Calculated properties

Q: What does PBEsol+D3 give for triclinic H3 S2 [P1, No. 1] (pressure: 1.5 GPa)?
A: The lowest zone-centre optic mode frequency (negative when imaginary) is 92.18 cm-1.

Q: What does rVV10 give for monoclinic Pt1 S6 Se1 Te1 [Cm, No. 8]?
A: The m_e* is 0.34 m0.

Task: estimate the GGA-PBEsol result for rhombohedral Hf1 O3 Sr1 [R-3c, No. 167] (remark: doubtful; without LO-TO splitting).
Answer: highest optical phonon frequency at Γ 812 cm-1

Q: What does GGA-PBEsol give for tetragonal Ag1 Al7 La2 [P-4m2, No. 115]?
A: The incompressibility is 78 GPa.

Q: What does r²SCAN give for monoclinic Cd1 Cu2 S1 Se3 Sn1 [Cm, No. 8]?
A: The V/N is 23.7 Å³/atom.

Q: What does GGA-PBEsol give for BaPt4Cd [F-43m]?
A: The formation energy per atom is -0.46 eV atom⁻¹.

Q: What does vdW-DF2 give for cubic Al1 Hf1 Ir1 Ru1 [F-43m, No. 216] (uniaxial strain ε = -1% along [111]) (remark: without LO-TO splitting)?
A: The highest optical phonon frequency at Γ is 253 cm-1.

Task: estimate the HSEsol result for Mg3Zn4S5Se2 [R3m].
Answer: computed smallest direct gap 2.907 eV

Q: What does LDA (VWN) give for trigonal Ge2 O6 Sn1 [P-31m, No. 162]?
A: The m_e* is 0.20 m0.

Task: estimate the r²SCAN result for monoclinic Co1 Rh1 Ta1 [C2/m, No. 12] ((001) in-plane biaxial strain of -1%).
Answer: lowest zone-centre optic mode frequency (negative when imaginary) 112.4 cm-1

Q: What does HSE06 give for rhombohedral Cl6 Na1 Rb2 Tl1 [R-3, No. 148]?
A: The computed smallest direct gap is 3.417 eV.

Q: What does r²SCAN+D3(BJ) give for HfTi2Se6 [R-3]?
A: The electronic DOS in a window of about ±0.2 eV centered on the Fermi energy is 0.119 states/eV per atom.